First-principles data

| compound | space group | case | theory | remark | substitution energy [eV] |
|---|---|---|---|---|---|
| Rb-K-Au-Bi compound RbKAuBi | Ama2 | tellurium substituting for bismuth (Te_Bi), 1 out of 8 | mBEEF | doubtful: it includes the strain energy of another functional's geometry | -0.49 |
| Sc-Rh-In compound Sc3Rh2In3 | P-62m | silver substituting for rhodium (Ag_Rh), 1 out of 6 | r2SCAN meta-GGA | doubtful | 1.06 |
| potassium tantalum nitride KTaN2 | I-42d | carbon substituting for nitrogen (C_N), 1 out of 16 | r2SCAN meta-GGA | - | 3.91 |
| mcbirneyite (copper(II) orthovanadate) | - | boron replacing copper (5-fold site), 1 in 6 | r2SCAN meta-GGA | - | -2.98 |
| palladium silicide Pd5Si | Cmcm | lead substituting for silicon (Pb_Si), 1 out of 6 | mBEEF | doubtful: it includes the strain energy of another functional's geometry | 2.39 |
| yttrium tin antimonide Y2Sn3Sb | I4_1/amd | germanium substituting for tin (Ge_Sn) (12-fold site), 1 out of 12 | DFT-LDA | doubtful: it includes the strain energy of another functional's geometry | 0.04 |
| barium niobium oxide Ba2Nb5O9 | P4/mmm | fluorine substituting for oxygen (F_O) (site 4 of 4), 1 out of 18 | GGA-PBEsol | - | 1.25 |
| Heusler TaCo2Al | - | palladium substituting for tantalum (Pd_Ta), 1 out of 8 | GGA-PBEsol | - | 0.89 |
| Ti-Cu compound TiCu3 | P6_3/mmc | lithium substituting for copper (Li_Cu), 1 out of 18 | MACE-MPA-0 (machine-learned potential) | - | 0.34 |
| Sr-Pt-Au-Ga compound Sr2Pt3AuGa4 | C222 | germanium substituting for gallium (Ge_Ga) (site 1 of 3), 1 out of 12 | SevenNet-l3i5 (machine-learned potential) | doubtful | 0.16 |
| potassium silver fluoride K3Ag2F7 | Ccce | copper substituting for silver (Cu_Ag), 1 out of 4 | vdW-DF2 | doubtful: it includes the strain energy of another functional's geometry | -1.43 |
| Ni3GeS4 | I-42m | Sb substituting for Ni (site 1 of 2), 1 in 12 | DFT-LDA | doubtful: it includes the strain energy of another functional's geometry | 2.22 |
| β1-trinickel silicide | - | palladium substituting for nickel (Pd_Ni), 1 out of 24 | r²SCAN+rVV10 | doubtful: it includes the strain energy of another functional's geometry | 0.49 |
| TiV3C2P2 | P3m1 | sulfur substituting for phosphorus (S_P) (next to 3 Ti and 3 V), 1 out of 8 | TM | doubtful: it includes the strain energy of another functional's geometry | -0.44 |
| lutetium oxide LuO2 | C2/m | scandium substituting for lutetium (Sc_Lu), 1 out of 8 | HSE06 hybrid DFT | doubtful: it includes the strain energy of another functional's geometry | 0.16 |
| Y-Sc-Zn compound YScZn6 | P4/mmm | mercury substituting for zinc (Hg_Zn) (next to 8 Zn), 1 out of 24 | r²SCAN-L | doubtful: it includes the strain energy of another functional's geometry | 0.53 |